initially bare 4H-SiC(11-20) after adsorption of 3.7 HBr per nm², reaction HBr(g) → HBr(surface, split or whole), simulation cell with a 1.07 nm² cross-section parallel to the surface
functional: r2SCAN+rVV10
remark: this method missed its lab check on metals
average ΔE of reaction over the coverage range from zero to the present coverage: -3.55 eV
mean energy change of the reaction on going from 0.9 nm⁻² to this coverage: -3.59 eV